| crystal | case | functional | remark | initial-state Bader charge of O (no core hole) [e] | O Bader charge (core-hole state, incl. hole charge) [e] |
|---|---|---|---|---|---|
| α-cristobalite SiO2(101) with 4.9 single silanols per nm² | surface O atom (bonded to H and Si, and to Mg of the adsorbate; donating an H bond to Cl; level with the adsorbate-free surface's top heavy atom; one of 2 alike) beside the adsorbed product of the step Mg-O-H* + HfCl4 → Mg-O-HfCl3* + HCl (earlier: MgCp2 binds at O-H and loses Cp as CpH, then H2O replaces the grafted group's Cp with OH, releasing CpH), coverage 0.61 per nm² | r²SCAN on r²SCAN+rVV10 geometries | the product may have lower forms | -1.51 | -0.89 |